First-principles data

1. Sn4Zn3PtBa2 (P-4m2): r2SCAN absorption of a small sphere in water (400 to 700 nm) 17 μm²/μm³, absorption of a small sphere in water (700 to 1350 nm) 7.0 μm²/μm³
2. Tl2NaSbO6 (R3): r2SCAN energy above hull 27 meV/atom, cohesive energy 3.74 eV/atom, density 8.07 g/cm³, formation energy with spin-orbit coupling -1.235 eV/atom